DFT results

When Mg2Li (space group #15) is calculated with r²SCAN, the mean bond length between the Li site and its 10 nearest neighbours is 3.101 Å.
We ran PBEsol on Zr2LiS4 (space group #10) and found that its mean bond length between the Li site and its 10 nearest neighbours is 2.902 Å.
We ran r²SCAN on LiHBrI (space group #6) and found that its mean bond length between the Li site and its 10 nearest neighbours is 3.431 Å.